Simulation summary

At the DLPNO-CCSD(T)/CBS//B3LYP-D4 plus ωB97M-V/SMD solvation level, the conversion of CH3C(O)OOH and SiH(OH)(SiH3)(OSiH3) to CH3COOH and Si(OH)2(SiH3)(OSiH3) in an aqueous medium (undissociated molecules at 1 mol/L in pure water, no explicit solvent) (remark: checked against only a few measurements) shows a ΔrG(25 °C) of -461.8 kJ mol⁻¹.
According to rev-vdW-DF2, Al(acac)Cl2 adspecies on the (110) surface of Al/Rh-terminated RhAl (acac: acetylacetonate) has a longest C–O bond in the adsorbed species of 1.48 angstrom and a longest Al–Cl bond in the adsorbed species of 2.15 angstrom.
At the HSE06 level, an Au substitutional on Hf (Au_Hf) in monoclinic HfO2 (net spin 0 μB at charge +1 and 1 μB at charge 0, in a metastable form at charge 0) (remark: one charge is never the lowest (negative U)) shows a (+/0) donor level above the valence band of 1.69 eV and a (+/0) donor level below the conduction band of 4.03 eV.
At the HSE06 on r²SCAN geometries level, β-Ga2O3 (C2/m) with 8.33% Zr occupancy of the Ga sublattice (N_Zr = 3.2×10²¹ cm⁻³) (periodic array of neutral dopants, site beside 6 O, at the undoped r2SCAN lattice, no spin-orbit coupling) (remark: not checked against measurements) shows a height of the Fermi level above the conduction band bottom for rigid-band doping of the pure crystal to the same free-electron density of 1.933 eV and a rigid-band DOS at EF of the host at the same n-type carrier concentration of 3.4e+21 per eV per cm³.
According to HSE06 on r²SCAN geometries, an O atom (bonded to 4 In at 2.15 to 2.21 Å) in amorphous In-Ga-Zn oxide (In:Ga:Zn = 10:1:1) (defect-free, quenched sample 1) (remark: such values missed their lab check; a learned potential made the glass) has a ¹⁷O quadrupole coupling constant (C_Q) of 2.07 MHz.
According to PBEsol (partly with r²SCAN force constants) + T-matrix and Boltzmann transport, substitutional Ge (Ge_Si) in Si-I (neutral) (remark: the same calculation in r2SCAN missed its lab check) has a kL (300 K, defect conc. 1e17 cm⁻³) of 131 W m-1 K-1, a kL (300 K, defect conc. 1e18 cm⁻³) of 130 W m-1 K-1, a 300 K lattice thermal conductivity at a defect density of 1E19 cm-3 of 119 W m-1 K-1, a 300 K lattice thermal conductivity at a defect density of 1E20 cm-3 of 85.3 W m-1 K-1 and a lattice thermal conductivity at 300 K for a defect concentration of 1 × 10²¹ cm⁻³ of 39.5 W m-1 K-1.
According to r²SCAN, brittle cleavage parallel to the (10-11) crystallographic plane of Ru (#194) (cut between atomic planes 1.71 Å apart) has an unrelaxed separation energy at an opening displacement of 1.05 Å of 3.867 J m⁻², an unrelaxed separation energy at an opening displacement of 1.4 Å of 4.857 J m⁻², an unrelaxed separation energy at an opening displacement of 1.9 Å of 5.714 J m⁻², an unrelaxed separation energy at an opening displacement of 2.6 Å of 6.265 J m⁻², an unrelaxed separation energy at an opening displacement of 3.6 Å of 6.510 J m⁻² and an unrelaxed cleavage energy at full separation of 6.578 J m⁻².
According to PBEsol ΔSCF on r²SCAN+rVV10 geometries, a B atom (in BCl2; bonded to 2 Cl, and to 2 Si of the surface) of reacted BCl3 (split into BCl2 (on Ni and Si) and Cl (on Si)) on pristine NiSi(010) in the Pnma setting with b as the smallest lattice parameter (coverage 0.89 per nm²) (remark: not checked against measurements; the thin slab distorts; the surface is metastable, as it has a lower form; other products may be lower) has a XPS chemical shift of B 1s vs. B bonded to 3 Cl in BCl3(g) (adsorbate-free surface work function added) of -5.43 eV.
At the LAK + Landauer transport level, the N-terminated rock-salt TiN(111) / L12 Al3Sc(111) junction (listed from the bottom up, matched at 4:1 surface cells, strained by up to 1.8%, close-packed rows parallel) (remark: the same calculation in r2SCAN missed its lab check on sharp joins of pure metals; an idealized interface) shows a resistance–area product (RA) of 2.76 fΩ m², a mode-averaged reflection probability of electrons injected from the bottom TiN electrode of 81.4 %, a mean reflection probability, electrons incident from upper Al3Sc of 54.8 % and an area-normalised Landauer conductance, G/A of 0.2463 ×10¹⁵ S/m².
At the LAK on r²SCAN geometries level, an In atom (bonded to 6 O at 2.10 to 2.60 Å) in non-crystalline In-Ga oxide of metal composition In:Ga = 3:1 (defect-free, quenched sample 2) (remark: such values missed their lab check, which had only other elements; a learned potential made the glass) shows a C_Q(¹¹⁵In) of 226 MHz.
At the PBEsol (partly with r²SCAN force constants) + T-matrix and Boltzmann transport level, a Mo substitutional on C (Mo_C) in 4H-SiC (#186) (4H polytype, hexagonal (h) C site, neutral, Mo relaxed off the site, like an interstitial beside a vacancy, averaged over directions) (remark: the same calculation in r2SCAN missed its lab check; rough, as it's largely extrapolated to long waves; from a small supercell, whose images affect the defect strongly) shows a lattice thermal conductivity at 300 K for a defect concentration of 1 × 10²¹ cm⁻³ of 46.5 W m-1 K-1.
At the r²SCAN-D4/SMD//B3LYP-D4 level, the aqueous cleavage of the Si-O bond of Si(OPO(OH)2)(OSiH3)2-OSiH3 (a cluster model of SiO2) by H3PO4 (3 further explicit waters, etchant at 1 mol/L, associative path) (remark: this method missed its lab check; in ωB97M-V/SMD it lies below a neighboring minimum, so is no barrier from that side) shows a Gibbs free energy of the first transition state (Si-O bond formation and H transfer) relative to the separated reactants at 25 °C of 4.0 kJ mol⁻¹ and a Gibbs free energy change from the isolated reactants to the second transition state (hydrogen transfer) at 25 °C of 19.9 kJ mol⁻¹.
According to r²SCAN with HSE06 band edges, a Gd substitutional on Ga (Gd_Ga) in CuAu-ordered GaAlAs2 (an ordered alloy) has a stable dopant charge state q (the only one) of 0.00 e.
According to rev-vdW-DF2 on r²SCAN+rVV10 geometries, the reaction P=O + H2O → P(OH)-OH of one molecule with one P=O bond in B- and P-doped silica glass with B:P:Si = 3:2:14 (simulated as Si28B6P4O75) (at one 1.46 Å bond picked for a low product, with the attacked P bonded to 4 O, and the double bond's O to 1 P) (remark: not checked against measurements; the glass is a bond-switching model; other bonds change too) has an encounter complex energy relative to the infinitely separated molecule and glass of -0.90 eV.
At the PBEsol on r²SCAN+rVV10 geometries level, anatase-phase TiO2 with 2 Al substituted for Ti and 1 O atom removed in a cell of 8 formula units (lowest arrangement found, (001) film at -2% biaxial strain, space group P1, the ideal anatase cell's axes a ≤ b) (remark: not checked against measurements; the anatase cell is partly reconstructed; functionals give different forms of the anatase cell) shows an average a-axis dynamical effective charge of oxygen of -2.59 e, a bb component of the Born effective charge tensor averaged over O sites of -2.58 e and a mean Born effective charge Z*cc of O of -2.51 e.
At the r²SCAN level, the Σ83 (119)[1-10] symmetric tilt grain boundary in fluorite CoSi2 (remark: not checked against measurements; a lower structure may exist) shows a grain boundary formation energy of 1.138 J m⁻² and an excess volume divided by interface area, δV of 0.22 angstrom.